Simulation summary

| formula | system | functional | remark | result |
|---|---|---|---|---|
| N-incorporated SiO2 on 4H-SiC(11-20) | Si atom (bonded to 3 O at 1.61 to 1.65 Å and 1 C at 1.91 Å; 0.7 Å into the amorphous SiO2 from the interface) in a stack | HSE06 ΔSCF | atoms' shifts narrowly missed their lab check; one small model of the interface; the frozen core made Si's shifts 12% too large in test molecules; includes this model's interface dipole | core-level shift (CLS) of Si 2p from its mean binding energy at interior sites of the 4H-SiC 1.95 eV |
| β-silicon nitride | point defect Zn(Si), charge -2, atom: Si with 4 N at 1.65 to 1.75 Å, 2.9 Å from the defect | PBEsol ΔSCF on r2SCAN geometries | such values missed their lab check; the frozen core may make Si's shifts 10 to 20% too large | ΔBE(Si 2p) vs. defect-free bulk -1.43 eV |
| Si(001) with an overlayer of SiO2 (model 2) | Si atom (bonded to 5 O at 1.65 to 1.84 Å; 1.8 Å from the defect's centre; 2.3 Å into the amorphous SiO2 from the interface) at an O dangling bond (backed by one Si) (charge -1; 2.6 Å into the amorphous SiO2 from the interface) in a stack | HSE06 ΔSCF | atoms' shifts narrowly missed their lab check; one small model of the interface; the frozen core made Si's shifts 12% too large in test molecules | Si 2p core-level shift relative to the same atom in the defect-free structure -1.30 eV |
| Si0.75Ge0.25(110)/SiO2 heterostructure with the Si0.75Ge0.25 epitaxially strained to Si | Si atom (bonded to 1 O at 1.88 Å and 3 Si at 2.33 to 2.37 Å; 2.5 Å from the defect's centre; 0.7 Å into the Si0.75Ge0.25 from the interface) at interstitial H (charge +1; 1.3 Å into the amorphous SiO2 from the interface) in a stack | PBEsol ΔSCF on HSE06 geometries | atoms' shifts narrowly missed their lab check; one small model of the interface; the frozen core made Si's shifts 12% too large in test molecules | Si 2p core-level shift relative to the same atom in the defect-free structure 0.57 eV; initial-state Si 2p binding energy shift relative to the same atom in the defect-free structure 0.89 eV; final-state term of ΔEB(Si 2p) relative to the same atom in the defect-free model -0.32 eV |